DFT results

According to r²SCAN, nitrogen replacing sulfur (6-fold site) in InCuSrS3 [Cmcm] (substituted fraction x = 1/18) has a lattice parameter along the a axis of 3.853 Å, a b-axis lattice constant of 12.73 Å, a lattice parameter c of 10.02 Å, an avg. dopant–NN distance (2 neighbors) of 2.094 Å and a change in average atomic volume of -1.745 %. According to r2SCAN+SOC, a neutral Nb vacancy (site 2 of 7) in Nb13W3 [Amm2] (32-atom cell, Nb-rich) (remark: doubtful: it includes the strain energy of another functional's geometry) has a ΔE_f of 3.04 eV. At the TASK level, AuRhTa12Sb2 [Pmm2] shows a calculated VBM–CBM gap of 0.00 eV. At the HISS level, a (100) slab of Al2Zn2Ca [I4/mmm] (4.1 Å slab) (remark: doubtful: it includes the strain energy of another functional's geometry) shows a surface energy of 1.10 J/m2. At the HSE06 level, AuK2I2Br3 [P1] shows a crystal density of 4.026 g cm⁻³, an average nearest-neighbour interatomic distance of 2.821 Å, a lattice parameter along the a axis of 6.627 Å, a b-axis lattice constant of 7.160 Å, a lattice parameter c of 8.015 Å and a mean shortest distance from I to any other atom of 2.891 Å. According to PET-OMat-S (machine-learned potential), a (110) slab of Al3Ir2La [Cmcm] (18.5 Å slab) has a surface energy of 1.33 J/m2. At the HSE06 level, NbFeGe2 [P4/nmm] shows a calculated VBM–CBM gap of 0.00 eV. According to PBEsol, a (100) slab of HgLi2HF6 [C2/m] (5.6 Å slab) has a DOS within ~0.2 eV of E_F of 0.393 states/eV per atom. According to BLYP, In substituting for Al (next to 4 Sb) in GaAl2PSb2 [P3m1] (1 in 18) (remark: doubtful: it includes the strain energy of another functional's geometry) has a substitution energy E_sub of 0.75 eV. According to HSE03, a neutral S-on-Se antisite in Sn2SSe [R3m] (28-atom cell) has a calculated largest eigenvalue gap in the neighborhood of the Fermi level of 0.510 eV and a calculated E_LUMO − E_HOMO of 0.510 eV. According to HSE06, a neutral Hf vacancy (next to 2 Hf, 4 In and 8 Zn) in Hf2Zn3In [Fmmm] (36-atom cell, from the pure elements) (remark: doubtful: it includes the strain energy of another functional's geometry) has a ΔE_f of 1.97 eV. According to r²SCAN, a (110) slab of ordered Mg0.8Zn0.2Ag [P4/mmm] (4.6 Å slab) has a DOS within ~0.2 eV of E_F of 0.467 states/eV per atom. According to r²SCAN, In substituting for Pd (next to 6 Pd and 8 Sc) in Sc4RhPd3 [P4/mmm] (1 in 12) has a substitution energy E_sub of 1.07 eV. According to r²SCAN, a (100) slab of AlHg2AgSe4 [I-42m] (15.0 Å slab) has an electron affinity of 5.12 eV. According to HSE06, niobium replacing vanadium in V2ScB6 [P6/mmm] (substituted fraction x = 1/12) has a substitution energy E_sub of -0.20 eV. According to vdW-DF3-opt1, Mo8Nb2Hf [C2/m] has a DOS within ~0.4 eV of E_F of 0.607 states/eV per atom. At the r²SCAN level, a neutral Mn vacancy in Mn2FeInN [P4/mmm] (30-atom cell) shows a DOS within ~0.4 eV of E_F of 0.519 states/eV per atom, a degree of spin polarisation around E_F of -35.59 %, a total spin magnetic moment of the cell of 50.93 μB and a largest local spin magnetic moment μ_spin of 3.327 μB. According to TM, a (001)-cut slab of Sc3GeS2 (parent-cubic {110} orientation, with a thickness of about 11 Å) has a DOS within ~0.2 eV of E_F of 0.418 states/eV per atom. According to HSE06+D3, a sheet of Lu2CCl2 [R-3m] (1 layer) has a calculated VBM–CBM gap of 1.78 eV. At the r²SCAN level, a (110) slab of PtTa [P4/nmm] (14.2 Å slab) (remark: doubtful) shows a DOS within ~0.2 eV of E_F of 0.611 states/eV per atom. At the PBEsol+DMFT level, RhCsS2 [C2/m] shows a maximum dynamically screened moment of a d shell in the paramagnetic state of 0.031 μB and a maximum instantaneous local moment of a d shell of 1.169 μB. At the r²SCAN level, a (010) slab of GaCa2Si [Amm2] (4.4 Å slab) shows an average nearest-neighbour interatomic distance of 2.669 Å, a z_max − z_min of the slab's atomic positions of 3.336 Å and a minimum distance between any two atoms of 2.417 Å. According to r2SCAN+rVV10, a (100) slab of SnCrO4 [I-4m2] (5.7 Å slab) (remark: doubtful: the gap is so narrow that the bands may be crossed or inverted) has a calculated VBM–CBM gap of 0.02 eV. At the r2SCAN+D4 level, a neutral Zn vacancy (site 1 of 5) in Mg2Zn5S7 [R3m] (42-atom cell) shows a total spin magnetic moment of the cell of 1.991 μB and a largest local spin magnetic moment μ_spin of 0.366 μB.